Computed values

| Crystal | Space group | System | Functional | Remark | Defect formation energy [eV] |
|---|---|---|---|---|---|
| orthorhombic ordered Zr$_{0.5}$Ti$_{0.5}$O$_2$ | Pnc2 | neutral Ti-on-Zr antisite ($\mathrm{Ti_{Zr}}$), 24-atom supercell, referenced to the pure elements | optB88-vdW | doubtful: it includes the strain energy of another functional's geometry | 1.2 |
| trigonal TiSnS$_2$Se$_2$ | P3m1 | neutral S-on-Sn antisite ($\mathrm{S_{Sn}}$), 24-atom supercell, referenced to the pure elements | DFT-LDA | doubtful: it includes the strain energy of another functional's geometry | 2.0 |
| cubic ordered Mg$_{0.75}$Zn$_{0.25}$O | Pm$\bar{3}$m | neutral O vacancy ($\mathrm{V_{O}}$) (next to 4 Mg and 2 Zn), 32-atom supercell, referenced to the pure elements | DFT (PBE) | doubtful: it includes the strain energy of another functional's geometry | 5.6 |
| Ge2PbC3 | P3m1 | neutral C vacancy (site 2 of 3), 24-atom cell, from the pure elements | MACE-MPA-0 (machine-learned potential) | doubtful: it relaxed to a cell whose proportions differ from the given one's by over 8% | -1.4 |
| TlI | I4/mmm | neutral Tl vacancy, under +1% of biaxial strain in the (001) plane, 32-atom cell, I-rich | SevenNet-0 (machine-learned potential) | - | -0.7 |
| trigonal ordered W$_{0.5}$Mo$_{0.5}$N | P3m1 | neutral Mo vacancy ($\mathrm{V_{Mo}}$) (site 1 of 2), 32-atom supercell, referenced to the pure elements | DFT-LDA | - | 1.1 |
| BiInSe$_3$ | - | neutral In-on-Bi antisite ($\mathrm{In_{Bi}}$) in a sheet, 35-atom supercell, referenced to the pure elements | DFT (PBEsol) | - | -0.3 |
| HfRu | Cmmm | neutral Ru vacancy, under -2% of biaxial strain in the (110) plane, 32-atom cell, Ru-rich | MACE-MPA-0 (machine-learned potential) | - | 2.4 |
| monoclinic ordered Sc$_{0.875}$In$_{0.125}$N | C2/m | neutral Sc vacancy ($\mathrm{V_{Sc}}$) (site 4 of 4), 32-atom supercell, referenced to the pure elements | PET-OMat-S+D3(BJ) (machine-learned potential) | - | 9.8 |
| monoclinic Mg$_2$CdZnTe$_4$ | Cm | neutral Te vacancy ($\mathrm{V_{Te}}$) (next to 3 Mg and 1 Zn), 32-atom supercell, referenced to the pure elements | r2SCAN meta-GGA | - | 3.8 |
| trigonal HfSnS$_4$ | P3m1 | neutral S vacancy ($\mathrm{V_{S}}$) (site 1 of 4), 24-atom supercell, referenced to the pure elements | r²SCAN+D3(BJ) | - | 2.1 |
| Ga6Al2P7As | P3m1 | neutral P-on-Ga antisite (site 2 of 6), 48-atom cell, from the pure elements | DFT-LDA | doubtful: it includes the strain energy of another functional's geometry | 2.5 |
| Cd3SSeTe | P3m1, No. 156 | point defect Cd_i (q = 0), 36-atom supercell, referenced to the pure elements | PBE+D3 | doubtful: it includes the strain energy of another functional's geometry | 1.2 |
| monoclinic ordered Sn$_{0.2}$Ge$_{0.8}$Te | Cm | neutral Sn-on-Ge antisite ($\mathrm{Sn_{Ge}}$) (site 2 of 4), 30-atom supercell, referenced to the pure elements | DFT (PBE) | doubtful: it includes the strain energy of another functional's geometry | -0.1 |
| rhombohedral TaNbW$_5$Mo | R3m | neutral W vacancy ($\mathrm{V_{W}}$) (next to 1 Mo, 1 Nb, 3 Ta and 9 W), 32-atom supercell, referenced to the pure elements | rVV10 | doubtful: it includes the strain energy of another functional's geometry | 3.3 |
| Zn2TiO4 | P4122 | neutral Ti vacancy, 28-atom cell, from the pure elements | PET-OMat-S (machine-learned potential) | - | 13.1 |
| orthorhombic ordered CdS$_{0.5}$Se$_{0.5}$ | Pmn2$_1$ | neutral Se-on-S antisite ($\mathrm{Se_{S}}$), 32-atom supercell, referenced to the pure elements | DFT-LDA | - | 0.3 |
| WMoS4 | P-6m2 | neutral Mo-on-S antisite (next to 3 Mo), 24-atom cell, from the pure elements | PW91 | doubtful: it includes the strain energy of another functional's geometry | 4.9 |
| cubic Zr$_4$Ru$_2$N | Fd$\bar{3}$m | neutral Zr vacancy ($\mathrm{V_{Zr}}$) (6-fold site), 28-atom supercell, referenced to the pure elements | AM05 | doubtful: it includes the strain energy of another functional's geometry | 3.6 |
| hexagonal Pd$_6$AlBBi | P$\bar{6}$ | neutral Pd vacancy ($\mathrm{V_{Pd}}$) (8-fold site), 27-atom supercell, referenced to the pure elements | r2SCAN meta-GGA | - | 0.9 |
| MgV2O6 | C2/m | neutral Mg-on-V antisite, 27-atom cell, from the pure elements | BLYP | doubtful: it includes the strain energy of another functional's geometry | 6.7 |
| orthorhombic Ti$_2$NbCN$_2$ | Amm2 | neutral N-on-C antisite ($\mathrm{N_{C}}$) (next to 2 Nb and 4 Ti), 24-atom supercell, referenced to the pure elements | r2SCAN meta-GGA | - | -1.4 |
| orthorhombic ordered Sn$_{0.75}$Si$_{0.25}$O$_2$ | Cmmm | neutral Sn vacancy ($\mathrm{V_{Sn}}$) (site 1 of 2), 24-atom supercell, referenced to the pure elements | PBE+D3 | doubtful: it includes the strain energy of another functional's geometry | 9.5 |
| monoclinic Hf$_2$ZrMoPb$_2$ | C2/m | neutral Zr-on-Pb antisite ($\mathrm{Zr_{Pb}}$), 36-atom supercell, referenced to the pure elements | PW91 | doubtful: it includes the strain energy of another functional's geometry | 1.2 |